Calculated properties

With PET-OMat-S (machine-learned potential), we obtain for S2Se2Te2Zr3 (P3m1, trigonal) (ordered P3m1 structure with 18% unlike-atom pairs) (remark: doubtful: it includes the strain energy of another functional's geometry) an energy per atom referenced to the P3m1-ordered phase with 16% unlike pairs of -17.31 meV atom⁻¹.